Calculated properties

With DFT-PBEsol, we obtain for intermetallic FeNi2Zn (1 1 0) (Pmmm, orthorhombic) (slab thickness = 4.1 Å) a mean distance to the nearest neighbour of 2.357 Å, a distance between the film's outermost nuclei of 2.679 Å and a shortest distance between two atoms of 2.300 Å.
With DFT-PBEsol, we obtain for intermetallic Hf2Pd (1 1 0) (I4/mmm, tetragonal) (slab thickness = 6.9 Å) a mean distance to the nearest neighbour of 2.766 Å, a distance between the film's outermost nuclei of 4.463 Å and a shortest distance between two atoms of 2.746 Å.
Calculations on C14 Laves phase CaLi2 (10-10) (slab thickness = 10.6 Å) with DFT-PBEsol yield a mean distance to the nearest neighbour of 3.170 Å, a distance between the film's outermost nuclei of 8.773 Å and a shortest distance between two atoms of 2.997 Å.
Calculations on the (010) surface of Ta3CN2 (Amm2) (9.2 Å film) with DFT-PBEsol yield a mean distance to the nearest neighbour of 2.047 Å, a distance between the film's outermost nuclei of 8.185 Å and a shortest distance between two atoms of 1.980 Å.
With DFT-PBE, we obtain for the (101) surface of La2O2Te (I4/mmm) (3.9 Å film) a mean distance to the nearest neighbour of 2.442 Å, a distance between the film's outermost nuclei of 2.045 Å and a shortest distance between two atoms of 2.249 Å.
Calculations on B1 indium nitride (0 0 1) (slab thickness = 7.0 Å) with DFT-r2SCAN yield a mean distance to the nearest neighbour of 2.314 Å, a distance between the film's outermost nuclei of 4.635 Å and a shortest distance between two atoms of 2.310 Å.
Calculations on a sheet of Bi2Te2S (R-3m) (2 layers) with PBE+D3(BJ) yield a mean distance to the nearest neighbour of 3.006 Å, a height between the outermost atoms of 16.88 Å and a mean spacing of the layers of 9.839 Å.
Calculations on the (001) surface of rock-salt ZrN (Fm-3m) (4.6 Å film) with DFT-PBEsol yield a mean distance to the nearest neighbour of 2.220 Å, a distance between the film's outermost nuclei of 2.322 Å and a shortest distance between two atoms of 2.220 Å.
Calculations on a two-dimensional (2D) nanosheet of SnSiS2Se2 (Pm, monoclinic) (2-layer) with PBE+D3(BJ) yield a mean distance to the nearest neighbour of 2.442 Å, a height between the outermost atoms of 8.902 Å and a mean spacing of the layers of 5.930 Å.
With DFT-PBEsol, we obtain for the (11-20) facet of indium gallium aluminum phosphide (InGaAl2P4) (P3m1, trigonal) (slab thickness = 7.8 Å) a mean distance to the nearest neighbour of 2.350 Å, a distance between the film's outermost nuclei of 6.722 Å and a shortest distance between two atoms of 2.290 Å.
With DFT-PBEsol, we obtain for the (1 0 0) facet of platinum nickel silicide (PtNiSi2) (Pmn21, orthorhombic) (slab thickness = 5.2 Å) a mean distance to the nearest neighbour of 2.290 Å, a distance between the film's outermost nuclei of 3.413 Å and a shortest distance between two atoms of 2.231 Å.
With DFT-PBE, we obtain for intermetallic HfNi3 (0001) (P63/mmc, hexagonal) (slab thickness = 12.9 Å) a mean distance to the nearest neighbour of 2.542 Å, a distance between the film's outermost nuclei of 10.61 Å and a shortest distance between two atoms of 2.485 Å.
With DFT-PBE, we obtain for the (010) surface of AgCuS2 (P21/c) (9.3 Å film) a mean distance to the nearest neighbour of 2.291 Å, a distance between the film's outermost nuclei of 7.930 Å and a shortest distance between two atoms of 2.190 Å.
Calculations on B31 manganese phosphide (0 0 1) (slab thickness = 8.8 Å) with DFT-PBE yield a mean distance to the nearest neighbour of 2.274 Å, a distance between the film's outermost nuclei of 8.008 Å and a shortest distance between two atoms of 2.236 Å.
Calculations on cinnabar-type mercury selenide (10-10) (P3121, trigonal) (slab thickness = 13.5 Å) with DFT-r2SCAN yield a mean distance to the nearest neighbour of 2.519 Å, a distance between the film's outermost nuclei of 12.86 Å and a shortest distance between two atoms of 2.496 Å.
Calculations on the (0001) facet of quartz (silica) (P3221, trigonal) (slab thickness = 9.1 Å) with DFT-PBEsol yield a mean distance to the nearest neighbour of 1.592 Å, a distance between the film's outermost nuclei of 8.154 Å and a shortest distance between two atoms of 1.520 Å.